second transition state in the aqueous cleavage of the Ge-O bond of Ge(OH)3-OH by HF, 3 further explicit waters, etchant at 1 mol/L, associative path; at this point: H transfer by ωB97M-V/SMD//B3LYP-D4 → Wiberg bond order (WBO) of the germanium–oxygen bond to the leaving group 0.69, partial charge on the central Ge from IAO population analysis 1.78 e, leaving-oxygen IAO charge -0.85 e
first intermediate for Ge-O bond breaking with aqueous H2PO4⁻ as the etching species (GeO2 represented by the Ge(OH)3-OGe(OH)3 cluster), 3 further explicit waters, etchant at 1 mol/L, associative path; at this point: adduct by ωB97M-V/SMD//B3LYP-D4 → Wiberg bond order (WBO) of the germanium–oxygen bond to the leaving group 0.69, partial charge on the central Ge from IAO population analysis 1.73 e, leaving-oxygen IAO charge -0.95 e
first transition state in the aqueous cleavage of the Ge-O bond of Ge(OH)2F-OSiH3 (a cluster model of SiGe's oxide) by acid hydrolysis with H3O⁺, 3 further explicit waters, etchant at 1 mol/L, associative path; at this point: Ge-O forms by ωB97M-V/SMD//B3LYP-D4 → Wiberg bond order (WBO) of the germanium–oxygen bond to the leaving group 0.79, partial charge on the central Ge from IAO population analysis 1.85 e, leaving-oxygen IAO charge -0.96 e, WBI of the forming Ge–O bond 0.08
the second intermediate in the aqueous cleavage of the Ge-O bond of GeCl2(OH)-OGeH3 (a cluster model of GeO2) by HCl, 3 further explicit waters, etchant at 1 mol/L, its parts already together, associative path; at this point: adduct by ωB97M-V/SMD//B3LYP-D4 → Wiberg bond order (WBO) of the germanium–oxygen bond to the leaving group 0.45, partial charge on the central Ge from IAO population analysis 1.28 e, leaving-oxygen IAO charge -0.78 e
the second intermediate in the aqueous cleavage of the Ge-O bond of Ge(OH)F2-OGe(OH)3 (a cluster model of GeO2) by acid hydrolysis with H3O⁺, 3 further explicit waters, etchant at 1 mol/L, associative path; at this point: adduct by ωB97M-V/SMD//B3LYP-D4 → Wiberg bond order (WBO) of the germanium–oxygen bond to the leaving group 0.62, partial charge on the central Ge from IAO population analysis 1.79 e, leaving-oxygen IAO charge -0.95 e
second intermediate in the aqueous cleavage of the Ge-O bond of Ge(OH)2F-OGe(OH)3 (a cluster model of GeO2) by acid hydrolysis with H3O⁺, 3 further explicit waters, etchant at 1 mol/L, associative path; at this point: adduct by ωB97M-V/SMD//B3LYP-D4 → Wiberg bond order (WBO) of the germanium–oxygen bond to the leaving group 0.49, partial charge on the central Ge from IAO population analysis 1.78 e, leaving-oxygen IAO charge -0.88 e
first TS in the Ge-O bond-breaking reaction of OH⁻(aq) with the GeO2 model cluster Ge(OH)3-OGe(OH)3, 3 further explicit waters, etchant at 1 mol/L, associative path; at this point: Ge-O forms and H transfer by ωB97M-V/SMD//B3LYP-D4 → Wiberg bond order (WBO) of the germanium–oxygen bond to the leaving group 0.69, partial charge on the central Ge from IAO population analysis 1.71 e, leaving-oxygen IAO charge -0.96 e, WBI of the forming Ge–O bond 0.39
the first transition state in the aqueous cleavage of the Ge-O bond of Ge(OH)3-OGeH3 (a cluster model of GeO2) by HF with H3O⁺, 3 further explicit waters, etchant at 1 mol/L, its parts already together, associative path; at this point: Ge-F forms and 2 H transfers by ωB97M-V/SMD//B3LYP-D4 → Wiberg bond order (WBO) of the germanium–oxygen bond to the leaving group 0.75, partial charge on the central Ge from IAO population analysis 1.76 e, leaving-oxygen IAO charge -0.91 e, WBI of the forming Ge–F bond 0.17